{"compound": "BaLa2SiN4", "space_group": "I-42d", "method": "r2SCAN", "volumetric mass density [g/cc]": 6.34, "energy relative to competing phases [meV atom⁻¹]": 172, "cohesion energy [eV per atom]": 5.49}
{"compound": "K2SnI4", "space_group": "C2/m", "method": "r2SCAN+rVV10", "volumetric mass density [g/cc]": 3.57, "energy relative to competing phases [meV atom⁻¹]": 35, "cohesion energy [eV per atom]": 2.75}
{"compound": "Na5PbSb", "space_group": "R3m", "method": "r2SCAN", "volumetric mass density [g/cc]": 3.84, "cohesion energy [eV per atom]": 1.86, "N(EF) [per eV per atom]": 0.357}
{"compound": "YTh", "space_group": "P-6m2", "method": "r2SCAN", "volumetric mass density [g/cc]": 8.17, "energy relative to competing phases [meV atom⁻¹]": 96, "cohesion energy [eV per atom]": 4.94}
{"compound": "FeRuP8", "space_group": "C2", "method": "r2SCAN", "volumetric mass density [g/cc]": 4.53, "energy relative to competing phases [meV atom⁻¹]": 43, "cohesion energy [eV per atom]": 4.20}
{"compound": "CuGaCl4", "space_group": "P-42c", "method": "r2SCAN+D4", "volumetric mass density [g/cc]": 3.18, "energy relative to competing phases [meV atom⁻¹]": -33}
{"compound": "LaCoN", "space_group": "P42/mmc", "method": "r2SCAN", "volumetric mass density [g/cc]": 7.05, "energy relative to competing phases [meV atom⁻¹]": 164, "cohesion energy [eV per atom]": 5.33, "N(EF) [per eV per atom]": 0.26}
{"compound": "Sr2NiH6", "space_group": "I4/mmm", "method": "r2SCAN", "volumetric mass density [g/cc]": 3.90, "cohesion energy [eV per atom]": 3.00}
{"compound": "Ni3Ga4Al3", "space_group": "Im-3m", "method": "r2SCAN", "volumetric mass density [g/cc]": 6.20, "energy relative to competing phases [meV atom⁻¹]": 55, "cohesion energy [eV per atom]": 3.98, "N(EF) [per eV per atom]": 0.25}
{"compound": "Cs2Li5P2", "space_group": "P-3m1", "method": "PBEsol", "volumetric mass density [g/cc]": 2.68, "N(EF) [per eV per atom]": 0.25}
{"compound": "Co3PtN", "space_group": "Pm-3m", "method": "r2SCAN", "volumetric mass density [g/cc]": 11.77, "energy relative to competing phases [meV atom⁻¹]": 58, "cohesion energy [eV per atom]": 4.97, "N(EF) [per eV per atom]": 0.86}
{"compound": "Sr2LaN2", "space_group": "R-3m", "method": "PBEsol", "volumetric mass density [g/cc]": 4.69, "N(EF) [per eV per atom]": 0.20}
{"compound": "Zr3Te", "space_group": "I-4", "method": "r2SCAN", "volumetric mass density [g/cc]": 7.25, "energy relative to competing phases [meV atom⁻¹]": -20, "cohesion energy [eV per atom]": 5.41, "N(EF) [per eV per atom]": 0.70}
{"compound": "Li9Y", "space_group": "R-3m", "method": "PBEsol", "volumetric mass density [g/cc]": 1.13, "N(EF) [per eV per atom]": 0.57}
{"compound": "In2SbTe", "space_group": "R-3m", "method": "r2SCAN", "volumetric mass density [g/cc]": 6.85, "cohesion energy [eV per atom]": 2.65, "N(EF) [per eV per atom]": 0.243}
{"compound": "BeGa2O4", "space_group": "I-42d", "method": "r2SCAN", "volumetric mass density [g/cc]": 5.02, "energy relative to competing phases [meV atom⁻¹]": 43, "cohesion energy [eV per atom]": 5.28}
{"compound": "LaNi4Ge", "space_group": "P-6m2", "method": "r2SCAN", "volumetric mass density [g/cc]": 8.38, "energy relative to competing phases [meV atom⁻¹]": 36, "cohesion energy [eV per atom]": 4.79, "N(EF) [per eV per atom]": 0.47}
{"compound": "LaInBi2", "space_group": "Cmcm", "method": "r2SCAN", "volumetric mass density [g/cc]": 8.43, "energy relative to competing phases [meV atom⁻¹]": 19, "cohesion energy [eV per atom]": 3.40, "N(EF) [per eV per atom]": 0.30}
{"compound": "NaSrLaF6", "space_group": "P3", "method": "r2SCAN", "volumetric mass density [g/cc]": 4.75, "energy relative to competing phases [meV atom⁻¹]": -14, "cohesion energy [eV per atom]": 5.43}
{"compound": "AgO", "space_group": "C2/c", "method": "r2SCAN+rVV10", "volumetric mass density [g/cc]": 7.73, "energy relative to competing phases [meV atom⁻¹]": 10, "cohesion energy [eV per atom]": 3.19, "N(EF) [per eV per atom]": 0.46, "experiment": "AgO (P21/c): density 7.44 g/cm³ (298 K)"}
{"compound": "Li2PdPtH2", "space_group": "Pmmm", "method": "r2SCAN", "volumetric mass density [g/cc]": 8.93, "energy relative to competing phases [meV atom⁻¹]": 21, "cohesion energy [eV per atom]": 3.39, "N(EF) [per eV per atom]": 0.20}
{"compound": "Ba3N4", "space_group": "C2", "method": "r2SCAN", "volumetric mass density [g/cc]": 4.41, "cohesion energy [eV per atom]": 4.21, "N(EF) [per eV per atom]": 0.65}
{"compound": "LiBaF3", "space_group": "Pm-3m", "method": "r2SCAN+rVV10", "volumetric mass density [g/cc]": 5.38, "energy relative to competing phases [meV atom⁻¹]": -38, "cohesion energy [eV per atom]": 5.15, "experiment": "density 5.237 g/cm³ (single crystal, 293 K, X-ray density)"}
{"compound": "CsPbPSe4", "space_group": "Pnma", "method": "r2SCAN+rVV10", "volumetric mass density [g/cc]": 5.24, "energy relative to competing phases [meV atom⁻¹]": -8, "cohesion energy [eV per atom]": 3.31, "experiment": "density 5.226 g/cm³ (orthorhombic, calculated from the cell, X-ray)"}
{"compound": "Zr8Ti2Sb7", "space_group": "P-31m", "method": "r2SCAN", "volumetric mass density [g/cc]": 7.54, "energy relative to competing phases [meV atom⁻¹]": 12, "cohesion energy [eV per atom]": 5.05, "N(EF) [per eV per atom]": 0.63}
{"compound": "CsLiWO4", "space_group": "P63", "method": "r2SCAN", "volumetric mass density [g/cc]": 4.59, "energy relative to competing phases [meV atom⁻¹]": 6, "cohesion energy [eV per atom]": 5.50}
{"compound": "KNO3", "space_group": "C2/c", "method": "r2SCAN", "volumetric mass density [g/cc]": 2.15, "energy relative to competing phases [meV atom⁻¹]": 17, "cohesion energy [eV per atom]": 3.87, "experiment": "KNO3 (Pnma): cohesive energy 1804.1 kJ/mol (enthalpy of atomisation at 298.15 K); KNO3 (orthorhombic, Pnma): density 2.109 g/cm³ (289 K)"}
{"compound": "In2Te", "space_group": "P-3m1", "method": "r2SCAN+rVV10", "volumetric mass density [g/cc]": 6.56, "energy relative to competing phases [meV atom⁻¹]": 24, "cohesion energy [eV per atom]": 2.87, "N(EF) [per eV per atom]": 0.32, "experiment": "In2Te (phase not stated): density 6.47 g/cm³"}
{"compound": "TiO2", "space_group": "Cmmm", "method": "r2SCAN", "volumetric mass density [g/cc]": 4.05, "cohesion energy [eV per atom]": 6.74, "experiment": "TiO2 (phase not stated): density 4.1 g/cm³, cohesive energy 436 kcal/mol, or 6.3 eV per atom (298 K)"}
{"compound": "CaSnH", "space_group": "P4/nmm", "method": "PBEsol", "volumetric mass density [g/cc]": 4.52, "N(EF) [per eV per atom]": 0.17}
{"compound": "AlHSe", "space_group": "P3m1", "method": "r2SCAN+rVV10", "volumetric mass density [g/cc]": 2.80, "energy relative to competing phases [meV atom⁻¹]": 52, "cohesion energy [eV per atom]": 3.46}
{"compound": "chalcopyrite MgSiP2", "method": "r2SCAN+rVV10", "volumetric mass density [g/cc]": 2.29, "energy relative to competing phases [meV atom⁻¹]": -78, "cohesion energy [eV per atom]": 3.95, "experiment": "density 2.296 g/cm³ (chalcopyrite, X-ray)"}